formula & space group & theory & result \\
\hline
ZrWGe & Ima2 & LDA & mean atomic volume 17 Å^3/atom \\
Pb3Si5 & Amm2 & r2SCAN & near-Fermi-level density of states (DOS, window half-width ≈ 0.2 eV) 0.234 states/eV per atom \\